{"formula": "Ga₂NSb", "sg": "#26", "case": "-2.4% strain applied along the [100] axis", "xc": "r²SCAN", "wavenumber of the lowest-lying optical phonon at the Brillouin zone centre (negative if imaginary) [cm-1]": 40.57}
{"formula": "Fe9Ge", "sg": "C2/m", "case": "at 10 GPa", "xc": "GGA-PBEsol", "wavenumber of the lowest-lying optical phonon at the Brillouin zone centre (negative if imaginary) [cm-1]": 149.9}
{"formula": "Cs₂TlVSe₄", "sg": "#121", "case": "-1.5% strain applied along the [110] axis", "xc": "r²SCAN", "wavenumber of the lowest-lying optical phonon at the Brillouin zone centre (negative if imaginary) [cm-1]": 30.26}
{"formula": "CaMgRh₂C₂", "sg": "#69", "xc": "SevenNet-l3i5 (machine-learned potential)", "wavenumber of the lowest-lying optical phonon at the Brillouin zone centre (negative if imaginary) [cm-1]": -89.33}